DFT results

first intermediate in the aqueous cleavage of the Si-O bond of Si(OSiH3)3-OH (a cluster model of SiO2) by water, 3 further explicit waters, in pure water, associative path; at this point: adduct by ωB97M-V/SMD//B3LYP-D4 → WBI(Si–O_leaving) 0.70, IAO net charge q(Si) of the central atom 1.87 e, intrinsic atomic orbital (IAO) charge of the departing oxygen -0.87 e
1st TS for Si-O cleavage with OH⁻(aq) as the etching species and the Si(OSiH$_{3}$)(OH)F-OSiH$_{3}$ cluster standing in for SiO$_{2}$, 3 further explicit waters, etchant at 1 mol/L, associative path; at this point: Si-O forms by ωB97M-V/SMD//B3LYP-D4 → WBI(Si–O_leaving) 0.72, IAO net charge q(Si) of the central atom 1.97 e, intrinsic atomic orbital (IAO) charge of the departing oxygen -1.02 e, Wiberg bond index of the forming Si–O bond 0.10
first reaction intermediate formed when HCl breaks the Si-O bond of SiF$_{3}$-OSiH$_{3}$ (a model cluster for SiO$_{2}$) in water, 3 further explicit waters, etchant at 1 mol/L, its parts already together, associative path; at this point: adduct by ωB97M-V/SMD//B3LYP-D4 → WBI(Si–O_leaving) 0.71, IAO net charge q(Si) of the central atom 2.04 e, intrinsic atomic orbital (IAO) charge of the departing oxygen -1.03 e
Si-O scission intermediate (SiO$_{2}$ model cluster: Si(OH)$_{3}$-OSi(OH)F$_{2}$, etchant: F⁻, solvent: water), 3 further explicit waters, etchant at 1 mol/L, associative path; at this point: adduct by ωB97M-V/SMD//B3LYP-D4 → WBI(Si–O_leaving) 0.52, IAO net charge q(Si) of the central atom 1.91 e, intrinsic atomic orbital (IAO) charge of the departing oxygen -1.04 e, new-bond Si–F Wiberg index 0.47
aqueous Si(OSiH3)(OH)F-OSiH3, before any attack on the bond shown by the dash by ωB97M-V/SMD//B3LYP-D4 → WBI(Si–O_leaving) 0.75, IAO net charge q(Si) of the central atom 2.02 e, intrinsic atomic orbital (IAO) charge of the departing oxygen -1.02 e, ε$_{HOMO}$ -11.228 eV, lowest virtual orbital energy ε$_{L}$ (possibly a diffuse state) 0.647 eV
second intermediate in the aqueous cleavage of the Si-O bond of Si(OH)3-OSi(OH)3 (a cluster model of SiO2) by HF with HCl, 3 further explicit waters, etchant at 1 mol/L, its parts already together, associative path; at this point: adduct by ωB97M-V/SMD//B3LYP-D4 → WBI(Si–O_leaving) 0.37, IAO net charge q(Si) of the central atom 1.94 e, intrinsic atomic orbital (IAO) charge of the departing oxygen -0.86 e, new-bond Si–F Wiberg index 0.53
solute Si(OSiH$_{3}$)$_{2}$(OH)-OSiH$_{3}$ in liquid H2O, reactant state, dash marks the bond to be attacked by ωB97M-V/SMD//B3LYP-D4 → WBI(Si–O_leaving) 0.72, IAO net charge q(Si) of the central atom 1.96 e, intrinsic atomic orbital (IAO) charge of the departing oxygen -1.02 e, ε$_{HOMO}$ -11.045 eV, lowest virtual orbital energy ε$_{L}$ (possibly a diffuse state) 0.694 eV
the second transition state in the aqueous cleavage of the Si-O bond of Si(OSiH3)(CH3)2-OSiH3 (a cluster model of a low-k organosilicate) by HF2⁻, 3 further explicit waters, etchant at 1 mol/L, associative path; at this point: Si-O breaks and H transfer by ωB97M-V/SMD//B3LYP-D4 → WBI(Si–O_leaving) 0.33, IAO net charge q(Si) of the central atom 1.68 e, intrinsic atomic orbital (IAO) charge of the departing oxygen -0.92 e
the transition state in the aqueous cleavage of the Si-O bond of Si(OSiH3)2(CH3)-OSiH3 (a cluster model of a low-k organosilicate) by two HF, 3 further explicit waters, etchant at 1 mol/L, its parts already together, direct path with no adduct; at this point: Si-F forms, Si-O breaks and 5 H transfers by ωB97M-V/SMD//B3LYP-D4 → WBI(Si–O_leaving) 0.49, IAO net charge q(Si) of the central atom 1.78 e, intrinsic atomic orbital (IAO) charge of the departing oxygen -0.99 e, Wiberg bond index of the forming Si–F bond 0.39
second transition state in the aqueous cleavage of the Si-O bond of Si(OCH2CH3)3-OCH2CH3 by water, 3 further explicit waters, in pure water, associative path; at this point: 2 H transfers by ωB97M-V/SMD//B3LYP-D4 → WBI(Si–O_leaving) 0.50, IAO net charge q(Si) of the central atom 1.82 e, intrinsic atomic orbital (IAO) charge of the departing oxygen -0.70 e
the first transition state in the aqueous cleavage of the Si-O bond of Si(OH)2(O⁻)-OSiH3 (a cluster model of SiO2 in an alkali) by acid hydrolysis with H3O⁺, 3 further explicit waters, etchant at 1 mol/L, associative path; at this point: Si-O forms by ωB97M-V/SMD//B3LYP-D4 → WBI(Si–O_leaving) 0.65, IAO net charge q(Si) of the central atom 1.90 e, intrinsic atomic orbital (IAO) charge of the departing oxygen -1.03 e, Wiberg bond index of the forming Si–O bond 0.24
first intermediate in the aqueous cleavage of the Si-O bond of Si(OSiH3)F2-OSiH3 (a cluster model of SiO2) by water (helped by acetic acid), 3 further explicit waters, etchant at 1 mol/L, associative path; at this point: adduct by ωB97M-V/SMD//B3LYP-D4 → WBI(Si–O_leaving) 0.67, IAO net charge q(Si) of the central atom 1.97 e, intrinsic atomic orbital (IAO) charge of the departing oxygen -1.01 e